Simulation summary

crystal & system & functional & remark & quadrupole coupling C_Q of ¹⁷O [MHz] \\
\hline
amorphous InGaZnO4 cooled from the melt at 270 K/ps & O atom (bonded to 4 Zn at 1.89 to 2.10 Å), pristine, quenched model 6 & r2SCAN with semicore states & such values missed their lab check; a learned potential made the glass & -1.60 \\